Within r2SCAN, the (100) surface of BaPd2InAl in P4/nmm (6.8 Å film) is found to have a mean density of states in a window of roughly ±0.2 eV centred on EF of 0.526 states/eV per atom.